Formula & System & Functional & Remark & Result \\
\hline
cyclo[C(CH$_2$CH$_3$)CH$_2$CH$_2$CH$_2$CH$_2$CH]* on Mo(111) & - & rev-vdW-DF2 & this method missed its lab check & ΔE$_{ads}$ (negative for stable adsorption) -1.47 eV; energy of formation from CH$_4$(g) and H$_2$(g) 4.87 eV \\
InGaZnO$_4$ in a low-density amorphous state at 5.24 g/cm³ & O atom (neighbours Zn at 1.92 Å (which has 4 O), Zn at 2.01 Å (3 O), In at 2.07 Å (5 O), In at 2.42 Å (5 O)), pristine, quenched model 1, 1 eV broadening, energies calibrated against the measured ZnO peak & LAK with a full core hole on r2SCAN geometries & not checked against measurements; a learned potential made the glass & O K-edge XAS peak cross-section (1st of 4 peaks) 0.77 Mb; O K-edge absorption cross section at the 2nd of 4 peaks 0.77 Mb; oxygen K-edge X-ray absorption cross section at peak 3 of 4 0.67 Mb; peak absorption cross section σ$_{peak}$ at the oxygen K edge (4th peak out of 4) 0.43 Mb \\
free-standing (111) slab of polar orthorhombic (Pca21) ZrO$_2$ with 5 cation layers & polar c axis, coverage of 4 HF per 46 Å² on each face & r2SCAN+rVV10 & not checked against measurements & ⟨d$_{bond}$⟩ in cation layer 1 from the P+ face 2.130 angstrom; ⟨d$_{bond}$⟩ in cation layer 2 from the P+ face 2.142 angstrom; ⟨d$_{bond}$⟩ in cation layer 3 from the P+ face 2.140 angstrom; ⟨d$_{bond}$⟩ in cation layer 4 from the P+ face 2.139 angstrom; ⟨d$_{bond}$⟩ in cation layer 5 from the P+ face 2.117 angstrom \\
amorphous ternary oxide containing indium and gallium in a mole ratio of 1 to 2 & O atom (bonded to 4 In; 3.63 Å from the defect) at interstitial H (charge -1; as H on metal; nearest metals Ga at 1.5 Å, Ga at 2.1 Å, In at 2.8 Å, Ga at 2.8 Å and In at 2.9 Å) & r2SCAN & not checked against measurements; a learned potential made the glass; usually not the lowest form at this charge; without the cell's charged background, about 0.2 eV higher per unit of positive charge; with the core hole its sign may differ & initial-state O 1s core-level binding energy shift relative to the O average in the defect-free film -0.03 eV; defect-induced initial-state shift in the O 1s binding energy of the same atom 0.00 eV \\
the reaction Al(CH3)I2* → AlI2* + CH3* on Al-terminated Al3Ta(110) & - & RPBE//rev-vdW-DF2 & this method puts whole depositions too far uphill & reaction energy at infinite separation of the adsorbed species 0.35 eV \\
pyridine adsorbed on α-cristobalite SiO2(101) with 4.9 single silanols per nm² & 0.61 intact molecules per nm² & ωB97M-V//r2SCAN+rVV10 & the same calculation in r2SCAN+rVV10 missed its lab check & binding energy to the surface (negative if bound) -0.83 eV \\
Br-doped Cu(110) (one substitutional dopant, site 2.5 Å below the surface) & - & r2SCAN+rVV10 on rescaled rev-vdW-DF2 geometries & the same calculation in rev-vdW-DF2 missed its lab check on pure metals & energy to replace one copper atom with bromine, referred to gaseous HBr less half a molecule of H$_2$ and to solid copper 2.48 eV; energy change on moving the impurity to this site from an equivalent site 3.7 Å below the surface -0.10 eV \\
initially clean Si(100)-p(2×2) with buckled dimers after adsorption of 10.2 Cl atoms per nm² & removal of one surface atom as SiCl2(g), 1.18 nm² surface cell & RPBE//r2SCAN+rVV10 & not checked against measurements; a rebuilt layer, which a real surface needn't reach; an upper bound & energy of removal at the most favourable site found, using surface ligands where any are needed 0.87 eV \\